Simulation summary

DFT-LDA gives Mo1 O6 W1 (P4mm, tetragonal) (remark: doubtful: it includes the strain energy of another functional's geometry) a ΔH_f of -2.32 eV per atom.